Computed values

Crystal & Symmetry & System & Method & Remark & Result \\
\hline
TaPtTe$_4$ & P2/m & - & r2SCAN+D3(BJ) & - & theoretical E$_g$ 0.00 eV \\
ordered AlAs$_{0.75}$Sb$_{0.25}$ & Amm2 & - & GFN1-xTB (tight binding) & - & cell volume per atom 22.6 Å3/atom \\
GeSe & - & atomically thin sheet & DFT-LDA & - & electron affinity χ 3.53 eV \\
Fe$_4$Co$_5$Ni & P4/mmm & -3% [100] uniaxial strain & PET-OMat-S (machine-learned potential) & - & elastic strain energy 2.560 meV/atom; tension-positive uniaxial stress -2.430 GPa \\
PbSi$_7$C$_8$ & P3m1 & - & DFT-LDA & - & ρ$_{calc}$ 4.697 g/cm3; mean nearest-neighbour distance 1.889 Å; lattice constant a 3.138 Å; cell parameter along the c axis 20.72 Å; ⟨d$_{NN}$⟩ (Pb site, 4-fold coordination) 2.147 Å \\
Pd3P2S8 & P-3m1 & -1.5% uniaxial strain along [1-100] & HSE06@PBE & - & theoretical minimum direct energy gap 2.712 eV \\
WSe$_3$ & P2$_1$/c & - & r²SCAN & doubtful: it includes the strain energy of another functional's geometry & formation energy per atom -0.09 eV atom⁻¹ \\
ordered MoSe$_{1.5}$Te$_{0.5}$ & - & atomically thin sheet & GGA-PBEsol & doubtful & electron affinity χ 3.66 eV \\